When a (001)-oriented surface of Cs$_{2}$F$_{7}$Pa [C2/c] (7.0 Å film) is calculated with HISS, the E$_{vac}$ − E$_{CBM}$ is 2.39 eV. We ran DFT-PBEsol on Ge$_{2}$LaPt [Cmcm] and found that its electronic density of states near the Fermi level (within about 0.2 eV) is 0.365 states/eV per atom, its modulus of rigidity (Hill average) is 46.44 GPa, its Young's modulus (Voigt–Reuss–Hill average) is 122.0 GPa, its ν$_{H}$ is 0.314, its longitudinal acoustic velocity (polycrystalline average) is 4.213 km s⁻¹ and its aggregate shear-wave velocity V$_{S}$ is 2.196 km s⁻¹. We ran DFT-HSE06 on the (100) surface of ScCo4Sb2 [P42/mnm] (7.3 Å film) and found that its electronic density of states near the Fermi level (within about 0.2 eV) is 0.190 states/eV per atom, its spin polarisation of the electronic states near the Fermi level is 2.72 % and its largest local magnetic moment (spin contribution) is 2.110 μ_B. We ran DFT-r2SCAN on a $\mathrm{B_{C}}$ center in AuC$_{2}$Hf$_{4}$Zn [P$\bar{6}$m2] (1 in 8) and found that its substitution energy E$_{sub}$ is 1.24 eV. When Ag$_{4}$BaMg$_{6}$ [P$\bar{6}$m2] is calculated with DFT-r2SCAN, the cell parameter a is 7.914 Å, the cell length c is 4.603 Å, the volumetric mass density is 4.753 g/cc, the mean distance to the closest neighbouring atom is 2.875 Å and the average distance from Ag to its 8 nearest neighbors is 2.885 Å. When a $\mathrm{Cd_{Te}}^{0}$ center (next to 4 Zn) in ordered Cd$_{0.25}$Zn$_{0.75}$Te [P$\bar{4}$m2] (32-atom cell, from the pure elements) is calculated with DFT-PBEsol, the formation enthalpy is 3.20 eV. We ran BLYP on ordered Mg$_{4.75}$Cd$_{0.25}$Au$_{3}$ [P312] (remark: doubtful) and found that its electronic density of states near the Fermi level (within about 0.4 eV) is 0.326 states/eV per atom. When a (010)-oriented surface of Cu$_{2}$GeS$_{3}$ (copper germanium sulfide) [Imm2] (16.5 Å film) is calculated with DFT-HSE06, the E$_{vac}$ − E$_{CBM}$ is 4.59 eV.